Ga₂Al₃P₂As₃ in Imm2, ε_biax = -1% in the (100) plane / GGA-PBE (remark: doubtful) / electron effective mass m* 0.34 m₀
Bi₂O₂Te in R3m, at p = 2 GPa / HSE06@PBE / calculated minimum vertical band gap 0.712 eV
GaSbSe₃, 2D form / HSE06 hybrid DFT (remark: doubtful: the step to a band edge, which was taken from another method's bands, may not hold here) / calculated band-gap energy 0.86 eV
Zn₂Cr₂SiO₇ in P4̄2₁m / r2SCAN meta-GGA / magnetic moment per atom 0.00 μB per atom
Al4As3Sb in Pmm2, -2.4% biaxial strain in the (100) plane / GGA-PBE / unit-cell parameter a 4.208 Å / b-axis lattice constant 8.096 Å / c 5.702 Å / mass density 3.885 g/cm^3 / mean nearest-neighbor separation 2.474 Å / shortest Sb–neighbor distance in the first coordination shell 2.622 Å
FeBr₂, 2D form, biaxial in-plane strain ε = +2% / GGA-PBEsol / magnetic moment per atom 1.33 μB per atom
Sc3BN4 in Pm / GGA-PBEsol / electron effective mass m* 0.89 m₀
SnSi₃ in P4̄m2, ε_biax = +1% in the (110) plane / HSE06 hybrid DFT / calculated minimum vertical band gap 1.054 eV